According to HSE06 on r²SCAN geometries, an O atom (bonded to 1 In, 1 Ga and 2 Zn; 3.63 Å from the defect) at an O vacancy (charge 0; the missing O was bonded to 2 In and 1 Ga; nearest metals Ga at 1.1 Å, In at 2.0 Å, In at 3.0 Å, Zn at 3.2 Å and In at 3.6 Å) in amorphous InGaZnO4 (cooled at 270 K/ps) (remark: such values missed their lab check; a learned potential made the glass; includes a lasting rearrangement of the glass; the sign means little, as η is near 1) has a nuclear quadrupole coupling constant C_Q of ¹⁷O of 2.97 MHz. At the HSE06 on r²SCAN geometries level, an O atom (bonded to 1 In, 1 Ga and 2 Zn; 3.19 Å from the defect) at interstitial H (charge +1; as a hydroxyl; nearest metals Zn at 2.4 Å, In at 2.5 Å, In at 2.8 Å, Ga at 2.9 Å and Zn at 2.9 Å) in amorphous indium gallium zinc oxide with an atomic ratio of In:Ga:Zn = 1:3:2 (remark: such values missed their lab check; a learned potential made the glass; the sign means little, as η is near 1) shows a nuclear quadrupole coupling constant C_Q of ¹⁷O of -2.07 MHz.